Simulation summary

With r2SCAN+rVV10, we obtain for a single Co adatom on the Cu(111) surface alloy with 25 at.% Pt in the outermost layer (remark: the added element's arrangement is assumed) a shortest adatom–Cu bond length at the saddle point of the hop with the lowest activation energy of 2.34 Å, an adatom z coordinate at the saddle point of the easiest hop, with the clean surface's topmost atom at z = 0 of 1.77 Å, a Bader charge in the transition state (TS) of the easiest hop of 0.31 e and a magnitude of the adatom's Hirshfeld spin moment at the transition state of the lowest-barrier hop of 2.11 Bohr magnetons.